Computed values

- wurtzite GaN (P6_3mc), point defect Ti_i, charge +4, atom: Ti with 6 N at 1.82 to 2.68 Å and 6 Ga at 2.52 to 2.72 Å, part of the defect: r²SCAN ΔSCF (remark: such values missed their lab check, which had only other elements) initial-state contribution to the Ti 2p core-level shift relative to substitutional Ti on the Ga site in charge state +1 1.78 eV